Calculated properties

At the r²SCAN ΔSCF on r²SCAN+rVV10 geometries level, an F atom (bonded to 3 La of the surface) of reacted F2 (split into 2 × F (on La)) on bare hexagonal La2O3(0001) (coverage 0.83 per nm²) (remark: not checked against measurements; other products may be lower) shows an initial-state contribution to the F 1s core-level shift relative to F bonded to F in gas-phase F2 of -5.54 eV.